Within PET-MAD-S 1.6 (machine-learned potential), Pd6Ge2Si in P-6, hexagonal is found to have an elastic tensor component C44 of 65.82 GPa, a ν_VRH of 0.392, a longitudinal sound speed in the polycrystalline material of 4.497 km/s, a transverse acoustic velocity vT in polycrystalline form of 1.892 km/s and a Debye temperature from elastic wave velocities of 259.5 K.
Within PET-OMat-S (machine-learned potential), PtAl2 in I4/mmm is found to have an elastic tensor component C44 of 75.01 GPa and a ν_VRH of 0.350.
Ba3TaPb2O9 in P4/mmm, tetragonal was studied in SevenNet-l3i5 (machine-learned potential), where its elastic tensor component C44 equals 52.63 GPa.
HgZnSe2 in P6_3mc, hexagonal was studied in Stillinger-Weber (force field), where its elastic tensor component C44 equals 17.44 GPa, its ν_VRH equals 0.331, its longitudinal sound speed in the polycrystalline material equals 3.571 km/s, its transverse acoustic velocity vT in polycrystalline form equals 1.795 km/s and its Debye temperature from elastic wave velocities equals 204.2 K.
Within MACE-MPA-0 (machine-learned potential), In2PAs in R-3m, rhombohedral is found to have an elastic tensor component C44 of 37.04 GPa, a ν_VRH of 0.312, a longitudinal sound speed in the polycrystalline material of 4.207 km/s, a transverse acoustic velocity vT in polycrystalline form of 2.201 km/s and a Debye temperature from elastic wave velocities of 260.7 K.
MgHgS2 in P-4m2 was studied in PET-OMat-S (machine-learned potential), where its elastic tensor component C44 equals 25.70 GPa.
ScNbAs2 in P-6m2 was studied in SevenNet-0+D3(BJ) (machine-learned potential), where its elastic tensor component C44 equals 65.39 GPa, its ν_VRH equals 0.373, its longitudinal sound speed in the polycrystalline material equals 4.941 km/s, its transverse acoustic velocity vT in polycrystalline form equals 2.220 km/s and its Debye temperature from elastic wave velocities equals 281.5 K.
Cu5S3Se2 in R3m, rhombohedral was studied in PET-OMat-S (machine-learned potential), where its elastic tensor component C44 equals 11.76 GPa.